Calculated properties

crystal	symmetry	system	method	result	measured
Fr3Cu3As2	R-3m	C_As center, substitution level 1/8	DFT (r2SCAN)	cell length a 6.480 Å; lattice parameter c 20.78 Å; mean dopant–neighbour distance over the 3 closest atoms 1.858 Å; ΔV_atom/V_atom -2.084 %	-
Ti2Rh	I4/mmm	-	DFT (r2SCAN)	cell length a 3.050 Å; lattice parameter c 9.808 Å; theoretical density 7.232 g/cm³; mean nearest-neighbour distance 2.676 Å; shortest interatomic distance 2.676 Å	a = 3.06, c = 9.81 Å (MoSi2 type, alloy with 30 at.% Rh); Ti2Rh (phase not stated): density = 6.76 g/cm³
Cd3HgTe4	Amm2	Ag substituting for Hg, 1 in 4	DFT (r2SCAN)	cell length a 4.627 Å; lattice parameter b 9.259 Å; lattice parameter c 13.07 Å; mean dopant–neighbour distance over the 4 closest atoms 2.779 Å; ΔV_atom/V_atom -0.905 %	-
Rh6Al2B	Fm-3m	-	DFT (r2SCAN)	cell length a 7.804 Å; theoretical density 9.534 g/cm³; mean nearest-neighbour distance 2.179 Å; shortest interatomic distance 2.014 Å	-
SrSi2	R-3m	K_Sr center, substitution level 1/8	DFT (PBEsol)	cell length a 3.921 Å; lattice parameter c 32.05 Å; mean dopant–neighbour distance over the 7 closest atoms 3.227 Å; ΔV_atom/V_atom 1.038 %	-
Sc2TeSe	P-6m2	-	DFT (r2SCAN)	cell length a 3.956 Å; lattice parameter c 6.816 Å	-
KAgRuCl6	P312	Se_Cl center, 16.7% Se doping	DFT (r2SCAN)	cell length a 6.426 Å; lattice parameter c 7.369 Å; ⟨d_NN⟩ at the dopant site 2.244 Å; ΔV_atom/V_atom 2.033 %	-
Ta6W5Al	C2/m	Re_W center (site 3 of 3), substitution level 1/10	DFT (r2SCAN)	cell length a 7.886 Å; lattice parameter b 13.72 Å; lattice parameter c 4.546 Å; mean dopant–neighbour distance over the 14 closest atoms 2.974 Å; ΔV_atom/V_atom -0.336 %	-
Ti2NiAu	P4mm	-	DFT (r2SCAN)	cell length a 3.167 Å; lattice parameter c 6.021 Å	-
Sn3Si5C6Ge2	P1	-	DFT (r2SCAN)	cell length a 3.379 Å; lattice parameter b 6.073 Å; lattice parameter c 11.94 Å	-
Na2Ba2UO2S4	P-1	-	DFT (PBEsol)	cell length a 6.322 Å; lattice parameter b 6.692 Å; lattice parameter c 6.738 Å	-
Mg2Pb4S3Se3	P1	Sb_S center (site 2 of 3), substitution level 1/6	DFT (r2SCAN)	cell length a 4.122 Å; lattice parameter b 7.127 Å; lattice parameter c 11.15 Å; mean dopant–neighbour distance over the 6 closest atoms 3.060 Å; ΔV_atom/V_atom 1.625 %	-
Zr5Pb3	P63/mcm	Ti_Zr center (8-fold site), substitution level 1/20	DFT (r2SCAN)	cell length a 8.601 Å; lattice parameter c 5.846 Å; mean dopant–neighbour distance over the 8 closest atoms 2.957 Å; ΔV_atom/V_atom -0.916 %	-
Cu2ZnSnS4	Pmn21	Ge_Sn center, substitution level 1/4	hybrid DFT (HSE06)	cell length a 7.609 Å; lattice parameter b 6.643 Å; lattice parameter c 6.303 Å; mean dopant–neighbour distance over the 4 closest atoms 2.252 Å; ΔV_atom/V_atom -1.581 %	-
RhPt4Cu7	P-3m1	Ag substituting for Pt (site 1 of 2), 25% Ag	DFT (r2SCAN)	cell length a 2.693 Å; lattice parameter c 25.46 Å; mean dopant–neighbour distance over the 12 closest atoms 2.713 Å; ΔV_atom/V_atom 0.977 %	-
SrLaCo	Cmcm	-	DFT (PBEsol)	cell length a 3.916 Å; lattice parameter b 23.87 Å; lattice parameter c 3.931 Å; theoretical density 5.160 g/cm³; mean nearest-neighbour distance 3.006 Å; shortest interatomic distance 2.336 Å	-